cubic Li3As (111) [Pm-3m] (t_film = 6.8 Å) was studied in DFT (LDA) (remark: doubtful: it includes the strain energy of another functional's geometry), where its surface formation energy equals 0.6 J m⁻². Within DFT-PBEsol, orthorhombic Zr2NiZnGe2 (010) [Immm] (t_film = 5.7 Å) is found to have a surface formation energy of 2.1 J m⁻². Within DFT-PBE, rhombohedral VAlO3 (0001) [R-3] (t_film = 4.5 Å) (remark: doubtful: it includes the strain energy of another functional's geometry) is found to have a surface formation energy of 1.6 J m⁻². The (010) surface of Sn2Sb2Se5 [Cm] (11.8 Å film) was studied in PET-MAD-S 1.6 (machine-learned potential), where its surface formation energy equals 0.1 J m⁻². Within DFT-PBEsol, monoclinic Al3InP2Sb2 (010) [Cm] (t_film = 10.6 Å) (remark: doubtful: it includes the strain energy of another functional's geometry) is found to have a surface formation energy of 0.7 J m⁻². Within PET-MAD-S 1.6 (machine-learned potential), the (010) surface of SiO2 [Cc] (13.1 Å film) is found to have a surface formation energy of 2.0 J m⁻². In experiments on SiO2 (amorphous), the mean surface energy is 0.26 J/m² (siloxane (Si-O-Si) surface). Within DFT-PBEsol, the (0001) surface of α-Al2O3 [R-3c] (6.5 Å film) is found to have a surface formation energy of 1.7 J m⁻². As measured, Al2O3 (R-3c) has a mean surface energy of 1 J/m² (from equilibrium with liquid nickel, sessile drop). Within DFT-r2SCAN, Pd (111) (t_film = 15.9 Å) is found to have a surface formation energy of 1.5 J m⁻². In the lab, Pd (fcc, Fm-3m) shows a mean surface energy of 2.1 J/m². Within DFT-r2SCAN, the (11-20) surface of InAlPSb [P3m1] (6.5 Å film) (remark: doubtful: it includes the strain energy of another functional's geometry) is found to have a surface formation energy of 0.6 J m⁻². Within DFT-PBE, the (001) surface of V4GaS8 [F-43m] (4.9 Å film) is found to have a surface formation energy of 0.3 J m⁻². The (11-20) surface of eta-Hf3N2 [R-3m] (9.6 Å film) was studied in rev-vdW-DF2 (remark: doubtful: it includes the strain energy of another functional's geometry), where its surface formation energy equals 2.8 J m⁻². Within DFT-PBE, orthorhombic Pd2InSb (100) [Pmn2_1] (t_film = 5.9 Å) (remark: doubtful: it includes the strain energy of another functional's geometry) is found to have a surface formation energy of 1.0 J m⁻². Within r2SCAN+D4, monoclinic GaAl4As5 (010) [Cm] (t_film = 8.0 Å) (remark: doubtful: it includes the strain energy of another functional's geometry) is found to have a surface formation energy of 0.9 J m⁻². Within DFT-PBE, trigonal InGaAlAs3 (11-20) [P3m1] (t_film = 4.2 Å) is found to have a surface formation energy of 0.4 J m⁻². orthorhombic WMo2Si6 (001) [C222] (t_film = 6.6 Å) was studied in DFT-PBE (remark: doubtful: it includes the strain energy of another functional's geometry), where its surface formation energy equals 2.0 J m⁻². orthorhombic InI (001) [Cmcm] (t_film = 4.7 Å) was studied in DFT-r2SCAN, where its surface formation energy equals 0.1 J m⁻². The (11-20) surface plane of nickeline (NiAs) [P6_3/mmc] (t_film = 7.2 Å) was studied in DFT (LDA) (remark: doubtful: it includes the strain energy of another functional's geometry), where its surface formation energy equals 1.3 J m⁻². rhombohedral AlBAs2 (11-20) [R3m] (t_film = 5.5 Å) was studied in LAK (remark: doubtful: it includes the strain energy of another functional's geometry), where its surface formation energy equals 0.7 J m⁻². wurtzite AlP (11-20) [P6_3mc] (t_film = 9.7 Å) was studied in DFT (LDA) (remark: doubtful: it includes the strain energy of another functional's geometry), where its surface formation energy equals 1.0 J m⁻². hexagonal Al2CO (11-20) [P-6m2] (t_film = 3.5 Å) was studied in DFT-r2SCAN, where its surface formation energy equals 1.3 J m⁻². Within DFT-PBEsol, alpha-GeTe (11-20) [R3m] (t_film = 12.7 Å) (remark: doubtful: it includes the strain energy of another functional's geometry) is found to have a surface formation energy of 0.4 J m⁻². orthorhombic HfZr2CN2 (010) [Imm2] (t_film = 6.9 Å) was studied in PET-OMAD-S (machine-learned potential), where its surface formation energy equals 1.6 J m⁻². orthorhombic FeCoNi (010) [Imm2] (t_film = 5.2 Å) was studied in DFT (LDA), where its surface formation energy equals 3.1 J m⁻². Mo (001) (t_film = 6.3 Å) was studied in r2SCAN+rVV10 (remark: doubtful: it includes the strain energy of another functional's geometry), where its surface formation energy equals 3.8 J m⁻². In the lab, Mo (Im-3m) shows a mean surface energy of 1.96 J/m² (solid at melting point). Within DFT-PBE, hexagonal PbFCl (11-20) [P6_3/mmc] (t_film = 6.4 Å) is found to have a surface formation energy of 0.3 J m⁻². Within DFT-PBE, orthorhombic PtPdZn2 (001) [Cmcm] (t_film = 6.1 Å) (remark: doubtful: it includes the strain energy of another functional's geometry) is found to have a surface formation energy of 1.3 J m⁻². rhombohedral GaAlSb2 (11-20) [R3m] (t_film = 4.3 Å) was studied in SevenNet-0 (machine-learned potential), where its surface formation energy equals 0.3 J m⁻². Within DFT-PBE, rhombohedral WTiC2 (11-20) [R-3m] (t_film = 6.1 Å) (remark: doubtful: it includes the strain energy of another functional's geometry) is found to have a surface formation energy of 3.0 J m⁻². The (010) surface of TaNbSb2 [Imm2] (9.3 Å film) was studied in PET-OMAD-S (machine-learned potential), where its surface formation energy equals 1.9 J m⁻². tetragonal Sr2HfTiO6 (100) [I4/m] (t_film = 11.2 Å) was studied in PBE+U (remark: doubtful: it includes the strain energy of another functional's geometry), where its surface formation energy equals 1.2 J m⁻². Within DFT-PBEsol, orthorhombic TiCoSi (010) [Pnma] (t_film = 3.7 Å) is found to have a surface formation energy of 2.6 J m⁻². The (010) surface of ZrTiNbN3 [Imm2] (8.8 Å film) was studied in WC (remark: doubtful: it includes the strain energy of another functional's geometry), where its surface formation energy equals 1.7 J m⁻².